First-principles data

formula; space group; case; method; remark; E_surf [J/m2]
In₃Ni₂; P3̄m1; (0001) facet, film thickness 15.8 Å; PW91; doubtful: it includes the strain energy of another functional's geometry; 1.0